Simulation summary

We ran ωB97M-V//r2SCAN+rVV10 on the etch step (*Ge)2(*SiH)GeH + HF(g) → (*Ge)2GeHF + *SiH2 (HF breaking the Ge-Si dimer bond) on Si₀.₅Ge₀.₅(100)-(2×1) surface, each dimer atom capped by one H (periodic surface cell, 1.22 nm² in area) (remark: r2SCAN+rVV10 missed its lab check on barriers; one random arrangement of the alloy) and found that its reaction barrier with respect to the adsorbed reactant is 1.72 eV, its energy of the transition state relative to the isolated reactants is 1.57 eV, its activation energy of the reverse reaction is 2.09 eV and its overall barrier (largest rise from any state to a later one) is 1.72 eV. We ran RPBE//r2SCAN+rVV10 on the etch step *WO2F + *F → WO2F2(g) (the W is an adatom, and takes F from the terrace) on W(110) with 8.0 F per nm² on its terrace (1.13 nm² cell) (remark: not checked against measurements; the saddle may be that of another motion) and found that its activation barrier from the start of the path is 0.16 eV, its reverse activation energy from the adsorbed products is -0.04 eV and its max_(i<j) (Ej − Ei) along the reaction path, including desorption is 1.75 eV. When the etch step (*Ge)2(*GeH)GeF + HF(g) → (*Ge)2GeF2 + *GeH2 (HF breaking the Ge-Ge dimer bond) on hydrogen-passivated Ge(100)-2×1 surface with one hydrogen atom on each dimer atom (simulation box with 1.28 nm² in-plane area) is calculated with HSE06-D3(BJ)//r2SCAN+rVV10 (remark: r2SCAN+rVV10 missed its lab check on barriers), the reaction barrier measured from the adsorbed initial state is 1.49 eV, the E(TS) − E(separated reactants) is 1.07 eV and the reverse barrier height is 1.57 eV. When the reaction SiH3CH3(g) → SiH2CH3* + H* (dissociative adsorption) at the two atoms of one dimer (bare Si and bare Si) on clean Si(001)-2×1 with a single C atom at the nearest non-bonded equivalent surface site (slab model with a 2.36 nm² lateral cell) is calculated with RPBE//r2SCAN+rVV10 (remark: r2SCAN+rVV10 missed its lab check on barriers), the activation energy with respect to the adsorbed reactant is 0.27 eV, the apparent activation energy (TS relative to the separated reactants) is 0.22 eV and the activation energy of the reverse reaction is 1.93 eV. When the reaction (O)2Sn(NMe2)2* + H2O → (O)2Sn(NMe2)(OH)* + HNMe2 (co-reactant's ligand exchange; following O-H* + Sn(NMe2)4 → O-Sn(NMe2)3* + HNMe2 and then O-H* + O-Sn(NMe2)3* → (O)2Sn(NMe2)2* + HNMe2; the grafted Sn is bonded to two O of the surface) on hydroxylated rutile-phase SnO₂(110) bearing 4.7 terminal and 4.7 bridging OH groups per nm² (slab model with a 1.29 nm² lateral cell) is calculated with r2SCAN+rVV10 (remark: this method missed its lab check on barriers; a lower path may exist; sensitive to the slab's thickness; the starting fragment isn't quite the equation's), the activation energy with respect to the adsorbed reactant is 0.59 eV, the apparent activation energy (TS relative to the separated reactants) is -0.29 eV, the reverse activation energy from the adsorbed products is 0.90 eV and the ΔE‡_overall, largest rise from any state to a subsequent one, desorption step included is 1.04 eV. We ran rev-vdW-DF2//r2SCAN+rVV10 on the etch step (*O)3SiF + H2O(g) → (*O)2SiF(OH) + *OH (H2O breaking the Si-O back bond) on a-SiO₂ slab carrying 1.4 free OH per nm² of surface (cleavage of the 1.66 Å bond of the Si initially coordinated by F at 1.58 Å and O at 1.62, 1.64 and 1.66 Å, cell area 1.45 nm²) (remark: r2SCAN+rVV10 missed its lab check on barriers; a higher saddle may lie on the way; one patch of a glass that a learned potential made; one site of one small amorphous model; the surface is metastable, as it has a lower form) and found that its reaction barrier measured from the adsorbed initial state is 0.72 eV, its E(TS) − E(separated reactants) is 0.03 eV and its reverse barrier height is 1.49 eV. We ran RPBE//r2SCAN+rVV10 on the reaction O-H* + SiMe3(NMe2) → O-SiMe3* + HNMe2 (first ligand exchange) on hydroxylated wurtzite ZnO(0001), with 5.6 bridging OH per nm² (1.08 nm² cell) (remark: r2SCAN+rVV10 missed its lab check on barriers; a higher saddle may lie on the way; a more strongly bound state lies off this path; the polar slab has an unscreened field) and found that its activation energy with respect to the adsorbed reactant is 1.02 eV and its ΔE‡_overall, largest rise from any state to a subsequent one, desorption step included is 1.43 eV. When the reaction Al (adatom) + Ge (top layer) → Al (top layer) + Ge (adatom) (an adatom's exchange into the top layer) on clean Ge(001)-2×1 (2.56 nm² cell) is calculated with RPBE//r2SCAN+rVV10 (remark: not checked against measurements), the activation energy Ea is 0.41 eV and the activation energy of the reverse reaction is 0.45 eV. When the reaction MoCl5 → MoCl3* + Cl* + Cl* (in which further bonds part too) on bare C54-TiSi2(001) (1.57 nm² cell) is calculated with r2SCAN+rVV10 (remark: this method missed its lab check on barriers; other bonds change too; the slab has a lower form), the energy barrier with respect to the adsorbed state is 0.23 eV and the apparent barrier (transition state vs. separated reactants) is -7.25 eV. We ran RPBE//r2SCAN+rVV10 on the reaction O-H* + InCp → O-In* + CpH (first ligand exchange) on hydroxylated β-Ga₂O₃(010) with 5.8 terminal and 5.8 bridging OH/nm² (slab model with a 1.37 nm² lateral cell) (remark: r2SCAN+rVV10 missed its lab check on barriers) and found that its activation energy with respect to the adsorbed reactant is 0.80 eV, its apparent activation energy (TS relative to the separated reactants) is 1.02 eV, its reverse activation energy from the adsorbed products is 1.22 eV and its ΔE‡_overall, largest rise from any state to a subsequent one, desorption step included is 1.02 eV. When the ligand transfer F* + AlCl(CH3)2 → Cl* + AlF(CH3)2, which hands Cl to a top La atom (originally bonded to 9 F) on LaF3(0001) (1.33 nm² cell) is calculated with RPBE//r2SCAN+rVV10 (remark: r2SCAN+rVV10 missed its lab check on barriers; a higher saddle may lie on the way; a lower path may exist; the saddle may be that of another motion), the reaction barrier with respect to the adsorbed reactant is 0.45 eV, the energy of the transition state relative to the isolated reactants is -0.20 eV, the reverse activation energy from the adsorbed products is 0.85 eV and the max_(i<j) (Ej − Ei) along the reaction path, including desorption is 0.90 eV. When the reaction SiH3CH3(g) → SiH2CH3* + H* (dissociative adsorption) at the two atoms of the upper terrace's last dimer (bare Si and bare Si) on Si(001)-(2×1) with SB steps having rebonded edges and H passivation away from the reaction site (slab model with a 4.73 nm² lateral cell) is calculated with RPBE//r2SCAN+rVV10 (remark: r2SCAN+rVV10 missed its lab check on barriers), the activation energy with respect to the adsorbed reactant is 0.20 eV, the apparent activation energy (TS relative to the separated reactants) is 0.26 eV, the activation energy of the reverse reaction is 2.03 eV and the overall energy barrier (largest rise from any state to a later one) is 0.26 eV. We ran HSE06-D3(BJ)//r2SCAN+rVV10 on the reaction H* + H* → H2(g) (recombinative desorption) at the two atoms of one dimer (Ge-H and Ge-H) on otherwise clean Si0.75Ge0.25(001)-2×1, strained to the lattice of Si (−1.0%) (2.36 nm² cell) (remark: r2SCAN+rVV10 missed its lab check on barriers; a higher saddle may lie on the way; one random arrangement of the alloy; other bonds change too; the surface rearranged as it relaxed) and found that its activation energy Ea is 2.01 eV and its reverse activation energy from the adsorbed products is 0.87 eV. When the etch step *IrO + *O → IrO2(g) (the Ir is an adatom, and takes O from the terrace) on Ir(111) with 3.9 O per nm² on its terrace (1.02 nm² cell) is calculated with rev-vdW-DF2//r2SCAN+rVV10 (remark: not checked against measurements; a higher saddle may lie on the way), the energy barrier is 0.73 eV and the reverse activation energy from the adsorbed products is 0.46 eV. We ran RPBE//r2SCAN+rVV10 on the reaction GaH(g) + NH2* → NH(GaH2)* (insertion in a surface bond) at a surface In atom on otherwise H-covered InN(0001) (H on three top atoms in four, a neighbouring In bears H, 1.30 nm² cell) (remark: not checked against measurements; a lower path may exist; the surface rearranged as it relaxed) and found that its activation energy with respect to the adsorbed reactant is 2.55 eV, its apparent activation energy (TS relative to the separated reactants) is 0.42 eV and its activation energy of the reverse reaction is 1.40 eV. We ran ωB97M-V//r2SCAN+rVV10 on the etch step (*N)2(*NH)Si(NH2) + COF2(g) → (*N)2(*NH)SiF + NH2(COF)(g) (COF2 replacing NH2) on β-Si₃N₄ (0001) slab with 6.0 surface NH₂ and 6.0 surface NH per square nanometer (periodic surface cell, 1.50 nm² in area) (remark: r2SCAN+rVV10 missed its lab check on barriers; a barrierless path may exist) and found that its reaction barrier with respect to the adsorbed reactant is 0.71 eV, its energy of the transition state relative to the isolated reactants is 0.18 eV, its reverse activation energy from the adsorbed products is 2.48 eV and its max_(i<j) (Ej − Ei) along the reaction path, including desorption is 0.71 eV.